First-principles data

Crystal  Space group  System  Theory  Remark  Thermoelectric power at 300 K and a carrier density of 1e+18 cm⁻³ [μV/K]  Thermoelectric power at 300 K and a carrier density of 1e+19 cm⁻³ [μV/K]  Thermoelectric power at 300 K and a carrier density of 1e+20 cm⁻³ [μV/K]  Thermoelectric power at 300 K and a carrier density of 1e+21 cm⁻³ [μV/K]
Sr2Pd3O8  R-3m  hole transport  r2SCAN + spin-orbit coupling  The undoped crystal's own electrons and holes change the coefficient by 10 μV/K or more up to 10¹⁸ per cm³ at 600 K and up to 10¹⁹ at 900 K, and the second set's often at heavier doping and lower temperature too. Those values, of which some even have their sign reversed, hang on the gap, and on giving electrons and holes the same relaxation time. r2SCAN usually makes a gap too narrow. HSE06 gives these bands a gap of 2.35 eV  628  430  237  79